DFT results

compound & space group & case & theory & work function [eV] \\
\hline
Hf$_6$AlN$_3$ & P2$_1$/m & (20$\bar{1}$) facet & DFT (r2SCAN) & 4.17 \\
Y6Sb5Te & C2/m & (131) surface & r2SCAN+rVV10 & 3.67 \\